Computed values

formula	symmetry	functional	shear modulus [GPa]	Young's modulus [GPa]	Poisson ratio	density [g/cm³]	hydrostatic bulk modulus [GPa]	universal anisotropy index
ScZrTi$_{2}$N$_{4}$	No. 10	DFT (r2SCAN)	180	439	0.22	5.66	263	0.06
Sr$_{3}$ScNb$_{2}$O$_{9}$	No. 164	DFT (r2SCAN)	94.5	240	0.27	5.34	173	0.23
BaMgIn$_{2}$Ge	No. 44	DFT (r2SCAN)	24.5	61.7	0.26	5.59	42.6	0.24
caesium difluorophosphate (CsPO$_{2}$F$_{2}$)	No. 62	DFT (r2SCAN)	6.8	17.8	0.32	3.39	15.0	0.56